We ran RPBE//rev-vdW-DF2 on the reaction RhCp(CO)2* → Rh(cyclo[CCHCHCHCH])(CO)2* + H* on Rh(211) precovered with 7.3 CO per nm² (1.78 nm² cell) (remark: the barrier may be too high, as the path starts above the reactants' lowest state) and found that its transition-state energy relative to the adsorbed reactant is 1.02 eV and its TS energy vs. gas-phase reactant is 0.84 eV.
We ran rev-vdW-DF2 on the reaction Co(iPr-dad)2* → Co(CH3CH(CH3)NCHCNCH(CH3)CH3)(iPr-dad)* + H* on Co/Si-terminated CoSi2(110) (iPr-dad: 1,4-diisopropyl-1,4-diazabutadiene) (remark: this method missed its lab check) and found that its transition-state energy relative to the adsorbed reactant is 0.66 eV and its TS energy vs. gas-phase reactant is -0.99 eV.
When decomposition of Al(CH₃O)(CH₃)* to Al(CH₃O)* + CH₃* on D0₂₃-structured (I4/mmm) ZrAl₃(110) with Al termination is calculated with rev-vdW-DF2 (remark: this method missed its lab check), the transition-state energy relative to the adsorbed reactant is 0.92 eV.
When NH₃* dissociating to NH₂* + H* on Ru(0001) at 3.1 Me-amd/nm² (1.59 nm² cell, Me-amd: N,N'-dimethylacetamidinate) is calculated with optB88-vdW//rev-vdW-DF2 (remark: the same calculation in rev-vdW-DF2 missed its lab check on clean surfaces' barriers), the transition-state energy relative to the adsorbed reactant is 1.19 eV, the E_TS − E(separately adsorbed products) is 1.65 eV and the TS energy vs. gas-phase reactant is 0.66 eV.
When the reaction Mo((CH3)3CN)2(N(CH3)2)2* → Mo((CH3)3CN)(N(CH3)2)2* + (CH3)3CN* on Mo/Si-terminated tetragonal MoSi2(110) is calculated with RPBE//rev-vdW-DF2 (remark: the reactant is unbound in this method, so this means little), the transition-state energy relative to the adsorbed reactant is 0.56 eV.
When the reaction C2H2* → 2 CH* on Al/Co-terminated CoAl(110) precovered with 4.4 CO per nm² (0.91 nm² cell) is calculated with optB88-vdW//rev-vdW-DF2 (remark: the same calculation in rev-vdW-DF2 missed its lab check on clean surfaces' barriers), the transition-state energy relative to the adsorbed reactant is 1.76 eV, the E_TS − E(separately adsorbed products) is 1.01 eV and the difference in gas-referenced transition-state energy between the covered and clean surfaces (covered − clean) is 0.23 eV.
When the reaction Si3H8* → SiH3SiH2* + SiH3* on Si-terminated TaSi2(10-12) precovered with 7.9 CH3 per nm² (1.53 nm² cell) is calculated with rev-vdW-DF2 (remark: this method missed its lab check on clean surfaces' barriers; the surface itself rearranges; the layer rearranges into a lower form than its reference; an adsorbed state may be short-lived; it may split as it lands; the layer has a lower arrangement that the search missed; counts from the reactant's rearranged layer; the top may be too high, as its layer is in a higher form than the reactant's; further bonds break past the saddle), the transition-state energy relative to the adsorbed reactant is 1.05 eV.
We ran r²SCAN+rVV10//rev-vdW-DF2 on the reaction H2O2* → 2 OH* on Ir(111) precovered with 2.5 Me-amd per nm² (1.61 nm² cell, Me-amd: N,N'-dimethylacetamidinate) (remark: the same calculation in rev-vdW-DF2 missed its lab check on clean surfaces' barriers) and found that its transition-state energy relative to the adsorbed reactant is 0.14 eV and its E_TS − E(separately adsorbed products) is 2.60 eV.